Calculated properties

Q: What does r²SCAN give for Cr4ZrN5 (I4/m)?
A: The atomic volume is 9.7 Å^3/atom.

Task: estimate the r²SCAN result for the (010) face of WBAs (Cmcm).
Answer: E_vac − EF 4.59 eV

As measured, GeSe (orthorhombic, Pnma) has a density of 5.6 g/cm³ (298 K).
Task: estimate the r2SCAN+D4 result for GeSe (Pca21).
Answer: density 5.11 g cm⁻³ and energy relative to competing phases 35 meV per atom

Q: What does r2SCAN+rVV10 give for Ni3CrO4(SO4)2 (P-1)?
A: The magnetization M is 0.00 μ_B/atom.

Q: What does r²SCAN give for Cs4Rb2MgV2O8Te (P-3m1)?
A: The K0 is 26 GPa.

Task: estimate the r²SCAN result for CdGa32Al3N36 (P3).
Answer: atomic volume 11.4 Å^3/atom

Q: What does r2SCAN+rVV10 give for the (010) face of Na2Bi2Ti3O10 (Pc) (against: CdTe) (remark: a learned potential puts a cut that couldn't be used 0.40 J/m² lower)?
A: The ionisation potential from a semi-local functional is 6.20 eV and the semilocal electron affinity χ = E_vac − EC is 3.27 eV.

Task: estimate the r²SCAN result for Ti12Tl5C8 (P-6m2).
Answer: density 8.01 g cm⁻³, energy relative to competing phases 38 meV per atom, energy of cohesion 5.84 eV per atom and electronic density of states at the Fermi level N(EF) 0.32 per eV per atom

Task: estimate the RPBE result for NbCoSi (Pnma) (remark: −1.75 eV on another face).
Answer: N adsorption energy (RPBE) -0.88 eV

Q: What does r2SCAN, for its lowest face give for LaZr2Pt (P42/n)?
A: The surface energy is 0.89 J/m2 and the Φ is 2.80 eV.

Task: estimate the r²SCAN result for Zr8ZnAl5 (Cmmm).
Answer: atomic volume 19.6 Å^3/atom

Task: estimate the r²SCAN result for the (10-10) face of NaTaSe2 (P63/mmc).
Answer: E_vac − E_VBM 3.87 eV

Q: What does HSE06+TS (on r2SCAN+D4's structures) give for MoTe2 (P21/m) (scheme: MBD-FI, parts: layers)?
A: The HSE06+TS exfoliation energy is 28.4 meV/Å².

Q: What does r2SCAN+rVV10 give for Li2AgSb (F-43m)?
A: The calculated band-gap energy is 0.70 eV.

Task: estimate the HSE06+D3 result for Cs3Li2CuTe3 (Pmmn).
Answer: magnetization M 0.00 μ_B/atom

Q: What does r2SCAN+rVV10 give for CsCuTeS3 (C2/m)?
A: The atomic volume is 28.9 Å^3/atom.